Computed values

the reaction Ti(C6H6)2* → Ti(C6H6)* + C6H6* on Al-terminated γ-TiAl(110); r²SCAN+rVV10//rev-vdW-DF2 (remark: the same calculation in rev-vdW-DF2 missed its lab check; the energy of spin polarization is rev-vdW-DF2's; the saddle is mainly another motion than the bond's breaking; the slab's lower magnetic state isn't used); activation barrier from the adsorbed reactant: 1.14 eV; energy of the transition state relative to the gas-phase reactant: 0.39 eV